| formula | system | method | remark | ¹⁷O C_Q [MHz] |
|---|---|---|---|---|
| a-InGaZnO4 (cooling rate 270 K/ps) | O atom (bonded to 1 In, 1 Ga and 1 Zn; 3.14 Å from the defect) at an O vacancy (charge 0; the missing O was bonded to 1 In, 1 Ga and 1 Zn; nearest metals Ga at 1.6 Å, In at 2.4 Å, Zn at 2.5 Å, Zn at 2.8 Å and In at 3.0 Å) | LAK on r2SCAN geometries | such values missed their lab check; a learned potential made the glass; it may ionize in a larger cell | 3.66 |